First-principles data

Q: What does RPBE//rev-vdW-DF2 give for c-C(CH2CO)CHCHCHCH/Ir(100) (remark: the same calculation in rev-vdW-DF2 missed its lab check)?
A: The reaction energy to form it from the gases H2O, CH4 and H2 is 7.91 eV.

Task: estimate the r²SCAN+rVV10//rev-vdW-DF2 result for surface-bound CNH on aluminum-terminated NiAl(100) (remark: the same calculation in rev-vdW-DF2 missed its lab check).
Answer: reaction energy to form it from the gases CH4, NH3 and H2 1.03 eV

Task: estimate the r²SCAN+rVV10//rev-vdW-DF2 result for PH2* on Al/Ru-terminated RuAl(110) (remark: the same calculation in rev-vdW-DF2 missed its lab check; the slab's lower magnetic state isn't used).
Answer: energy of formation from PH3(g) and H2(g) -2.32 eV

Q: What does optB88-vdW//rev-vdW-DF2 give for CH3CH on η2-CuAl(001) with mixed Al/Cu termination (cell axes ordered b < c < a) (remark: the same calculation in rev-vdW-DF2 missed its lab check)?
A: The energy of formation from CH4(g) and H2(g) is 1.24 eV.

Task: estimate the HISS result for a gallium vacancy near the interface of SiO2 with the two polar faces of Al0.25Ga0.75N (5.8 Å into the Al0.25Ga0.75N from interface 1, the metal face, (0001), of Al0.25Ga0.75N against SiO2, at a site bonded to 4 N, Fermi level at the VBM of Al0.25Ga0.75N, against α-Ga) (remark: one site in one model; the defect moves or rebonds away from this site; an unsure charge correction; a hybrid's energy for a metal is a doubtful reference; not checked against measurements).
Answer: defect formation energy in charge state +3 4.30 eV

Q: What does r²SCAN+rVV10//rev-vdW-DF2 give for HCOO adsorbed on Rh(111) precovered with 1.9 (EtCp) per nm² (1.57 nm² cell) (remark: the same calculation in rev-vdW-DF2 missed its lab check on clean surfaces; the slab's lower magnetic state isn't used)?
A: The reaction energy to form it from the gases H2O, CH4 and H2 is 1.14 eV.

Q: What does HSE06 give for an As-vacancy defect near the interface of pseudomorphically strained In0.5Al0.5As on In0.5Ga0.5As(001) (8.1 Å into the In0.5Al0.5As from interface 2, at a site bonded to 2 Al + 2 In, Fermi level at the VBM of In0.5Ga0.5As, against grey As) (remark: one site in one model; not checked against measurements)?
A: The defect formation energy in charge state +1 is 2.60 eV, the defect formation energy in charge state 0 is 3.43 eV and the defect formation energy in charge state -1 is 4.09 eV.

Q: What does optB88-vdW//rev-vdW-DF2 give for OH adsorbed on Mo(110) precovered with 2.3 (EtCp) per nm² (1.75 nm² cell) (remark: the same calculation in rev-vdW-DF2 missed its lab check on clean surfaces)?
A: The energy of formation from H2O(g) and H2(g) is -1.24 eV.

Q: What does r²SCAN+rVV10//rev-vdW-DF2 give for SiH3SiHSiH3 on the Si-terminated tetragonal MoSi2(112) surface at an initial Br coverage of 6.5 atoms/nm² (A = 1.24 nm²) (remark: the same calculation in rev-vdW-DF2 missed its lab check on clean surfaces; the surface itself rearranges; the layer rearranges into a higher form than its reference, and a lower one may exist; the layer has a lower arrangement that the search missed)?
A: The energy of formation from SiH4(g) and H2(g) is -0.15 eV and the adsorption energy penalty vs. the clean surface (positive = weaker binding) is 0.94 eV.

Task: estimate the optB88-vdW//rev-vdW-DF2 result for Al(C2H5)Cp adsorbed on Al/Cu-terminated θ-CuAl2(101) (remark: the same calculation in rev-vdW-DF2 missed its lab check).
Answer: formation energy, ΔE_form, using solid Al, CH4 gas and H2 gas as references 5.99 eV

Task: estimate the r²SCAN+rVV10//rev-vdW-DF2 result for surface-bound PF2 on aluminum-terminated Ni2Al3(10-11) (remark: the same calculation in rev-vdW-DF2 missed its lab check; some starts fell apart, so it may be short-lived).
Answer: reaction energy to form it from the gases HF, PH3 and H2 -1.97 eV

Task: estimate the r²SCAN+rVV10//rev-vdW-DF2 result for AlH3Br adsorbed on Al-terminated D023-ZrAl3(110) (remark: the same calculation in rev-vdW-DF2 missed its lab check; some starts fell apart, so it may be short-lived).
Answer: formation energy, ΔE_form, using solid Al, HBr gas and H2 gas as references -2.57 eV

Task: estimate the HISS result for Ga on Al's site near the interface of Al2O3 on GaN(0001) (4.9 Å into the amorphous Al2O3 from interface 2, the N face, (000-1), of GaN against Al2O3, at a site bonded to 5 O, Fermi level at the VBM of GaN, against α-Ga and fcc Al) (remark: one site in one model; includes a wider rearrangement of the stack; not converged with the cell's size; a hybrid's energy for a metal is a doubtful reference; not checked against measurements).
Answer: defect formation energy in charge state -2 12.80 eV

Task: estimate the r2SCAN result for O at an interstitial site near the interface between (11-20)-oriented 4H-SiC and its SiO2 overlayer (1.7 Å into the amorphous SiO2 from interface 1, bonded to 1 O + 1 Si at charge 0, bonded to 2 Si at charge -2, Fermi level at the VBM of 4H-SiC, against O2 molecules) (remark: one site in one model; not checked against measurements).
Answer: defect formation energy in charge state 0 0.60 eV

Q: What does HISS give for interstitial O near the Si(111)/SiO2 interface (0.7 Å into Si from interface 2, q=0 bonding 2 Si, q=-2 bonding 2 Si, EF at VBM(Si), O2 molecule reservoir) (remark: one site in one model; the defect moves or rebonds away from this site; not checked against measurements)?
A: The defect formation energy in charge state 0 is -3.48 eV.

Q: What does r²SCAN+rVV10//rev-vdW-DF2 give for atomic O adsorbed on Ru(10-15) precovered with 1.2 dmbd per nm² (1.69 nm² cell, dmbd: 2,3-dimethylbutadiene) (remark: the same calculation in rev-vdW-DF2 missed its lab check on clean surfaces)?
A: The energy of formation from H2O(g) and H2(g) is -0.92 eV.